Task: estimate the DFT (r2SCAN) result for CdSnO₃ [C2/m] (-2% (001) biaxial strain).
Answer: electron effective mass 0.20 m0

Q: What does DFT (PBE) give for CuGaSTe [I2₁2₁2₁] (-2.4% (010) biaxial strain) (remark: doubtful: the gap is so narrow that the bands may be inverted)?
A: The electron effective mass is 0.06 m0.

Task: estimate the DFT (PBE) result for K2NaCl3 [I4/mmm] (-3% biaxial strain in the (001) plane).
Answer: electron effective mass 0.44 m0

Task: estimate the DFT (r2SCAN) result for Ga₃AlAs₄ [R3m].
Answer: electron effective mass 0.07 m0

Q: What does DFT (PBE) give for Y₃Sc₂InN₆ [P3m1] (+1% (0001) biaxial strain)?
A: The electron effective mass is 0.33 m0.

Task: estimate the GLLB-SC result for Sr2CP2Cl2 [C2/m] (-3% biaxial strain in the (001) plane) (remark: doubtful).
Answer: electron effective mass 2.70 m0

Task: estimate the GLLB-SC result for an ultrathin sheet of SnPtS₄ (+2% uniaxial strain along the shortest lattice vector).
Answer: electron effective mass 0.57 m0

Task: estimate the DFT (PBEsol) result for LaYAl2O6 [Pm].
Answer: electron effective mass 0.48 m0

Q: What does r2SCAN+D3(BJ) give for GeSn₂N₄ [P2₁/m] ([100], [010] shear strain component = +1.8%)?
A: The electron effective mass is 0.15 m0.

Q: What does DFT (PBEsol) give for Cs5NaSe3 [P-62m]?
A: The electron effective mass is 0.30 m0.

Task: estimate the DFT (PBE) result for Hf2ZrO6 [P-3m1] (at 10 GPa).
Answer: electron effective mass 0.97 m0

Q: What does DFT (LDA) give for Cd₂Zn₃S₃Se₂ [R3m] (+1.6% biaxial strain in (0001), no Poisson relaxation)?
A: The electron effective mass is 0.11 m0.